ordered MgSiP0.5As1.5 (C2, No. 5)
functional: HISS
calculated largest energy gap near the Fermi level: 2.098 eV
calculated E_LUMO − E_HOMO: 2.098 eV

monoclinic silver carbonate, silver-site antimony (Sb_{Ag}), 1 out of 12
functional: HSE06
calculated largest energy gap near the Fermi level: 1.521 eV
calculated E_LUMO − E_HOMO: 1.521 eV
expt.: undoped Ag2CO3 (monoclinic, P21/m): band gap 2.5 eV